Computed values

HSE06 run on Ga4AlPSb4(11-20) surface in R3m, #160, 6.4 Å film finished: calculated band gap E_g = 0.65 eV
PBEsol run on Hf2Sn2S5Se3 in P3m1, #156, neutral vacancy on the S sublattice (V_{S}) (site 5 of 5), 48-atom cell (remark: doubtful: the moment doesn't fit the electron count, so bands are partly filled on this k-mesh) finished: net spin magnetisation per cell = 1.317 Bohr magnetons, maximum atom-resolved spin moment = 0.412 Bohr magnetons